First-principles data

r2SCAN on HSE06 geometries predicts that substitutional Ag in diamond cubic Si (Fd-3m) (charge +1, spin 1, about Cs symmetry, nucleus: Si with 4 Si at 2.35 to 2.38 Å, 6.75 Å from the atom with the most spin, mean of 2 alike) (remark: the ground state is unsure; the isotropic part lacks core polarization) has an A_iso(²⁹Si) of -7.33 MHz and a silicon-29 dipolar hyperfine coupling constant (A∥ − A_iso)/2 of -1.59 MHz.
r2SCAN on HSE06 geometries gives Pt at the Si position in zinc-blende SiGe (an ordered alloy, charge +1, spin 1/2, about C3v symmetry, nucleus: Si with 4 Ge at 2.40 Å, 7.92 Å from the atom with the most spin, mean of 3 alike) (remark: sensitive to the k-mesh; rough, as it's sensitive to the k-mesh; the isotropic part lacks core polarization) an A_iso(²⁹Si) of -5.28 MHz and a silicon-29 dipolar hyperfine coupling constant (A∥ − A_iso)/2 of -1.34 MHz.
DD-PBE0 on HSE06 geometries gives Zr at the Si position paired with N at the O position in alpha-quartz SiO2 (charge +2, spin 1/2, about C1 symmetry, nucleus: Si with 4 O at 1.58 to 1.74 Å, 2.74 Å from the atom with the most spin) (remark: the isotropic part lacks core polarization) an A_iso(²⁹Si) of 6.07 MHz and a silicon-29 dipolar hyperfine coupling constant (A∥ − A_iso)/2 of -1.11 MHz.
HSE06 predicts that Ta on Si's site in 4H-SiC (P63mc) (4H polytype, charge -1, spin 1, on the quasi-cubic site of Si, about C3v symmetry, nucleus: Si with 4 C at 1.83 to 1.90 Å, 3.14 Å from the atom with the most spin, mean of 6 alike) (remark: the isotropic part lacks core polarization) has an A_iso(²⁹Si) of -26.3 MHz and a silicon-29 dipolar hyperfine coupling constant (A∥ − A_iso)/2 of -1.16 MHz.
r2SCAN on HSE06 geometries gives Ti at the Si position paired with P at the Si position in beta-Si3N4 (charge 0, spin 1/2, about C1 symmetry, nucleus: Si with 4 N at 1.67 to 1.76 Å, 2.95 Å from the atom with the most spin) (remark: the isotropic part lacks core polarization) an A_iso(²⁹Si) of -23.8 MHz and a silicon-29 dipolar hyperfine coupling constant (A∥ − A_iso)/2 of -0.82 MHz.
PBEsol on HSE06 geometries predicts that Al on Si's site next to Al on Si's site in Si2N2O (Cmc21) (charge -1, spin 1/2, about C1 symmetry, nucleus: Si with 1 O at 1.62 Å and 3 N at 1.71 to 1.73 Å, 1.73 Å from the atom with the most spin) (remark: the isotropic part lacks core polarization) has an A_iso(²⁹Si) of 23.7 MHz and a silicon-29 dipolar hyperfine coupling constant (A∥ − A_iso)/2 of -0.45 MHz.
HSE06 predicts that a H interstitial paired with Si at the B position in hexagonal BN (at the measured lattice, charge +1, spin 1/2, about Cs symmetry, nucleus: Si with 3 N at 1.69 to 1.80 Å, part of the defect and with the most spin) (remark: this charge is never the stable one; the isotropic part lacks core polarization) has an A_iso(²⁹Si) of -991 MHz and a silicon-29 dipolar hyperfine coupling constant (A∥ − A_iso)/2 of -63.3 MHz.